compound  system  theory  remark  result
gaseous Hf(NEtMe)3  name: tris(ethylmethylamido)hafnium  ωB97X-D3(BJ)  -  zero-point vibrational energy (ZPVE) 9.016 eV
short-circuited Au(111)/wurtzite AlN(0001)/Au(111) capacitor  8-cation-layer film, fcc Au electrodes strained to the film's lattice, monodomain, sharp interfaces  PBEsol on r2SCAN+rVV10 geometries  not checked against measurements; the electrode is strained by up to 6.6%  out-of-plane electric field E$_{z}$ inside the film (negative if antiparallel to P) -6.0 MV/cm
[SnF$_{2}$(OH)$_{2}$(H$_{2}$O)$_{2}$] in water  geometry: octahedral, multiplicity: 1  ωB97M-V/SMD//B3LYP-D4 with no outer waters  -  smallest Wiberg bond order among the Sn–F bonds 0.48; highest Wiberg bond index (WBI) between Sn and F 0.49; lowest Sn–hydroxide bond order (Wiberg) 0.62; max. WBI(Sn–OH) 0.64; lowest Sn–OH2 Wiberg bond index 0.29; maximum Sn–OH₂ Wiberg bond index 0.30
low-density a-InGaZnO$_{4}$ (ρ = 4.75 g/cm³)  Zn atom (bonded to 4 O at 1.97 to 2.02 Å), quenched sample no. 5, free of defects  r2SCAN with semicore states  such values missed their lab check; a learned potential made the glass  ⁶⁷Zn NMR quadrupolar coupling parameter C_Q 30.9 MHz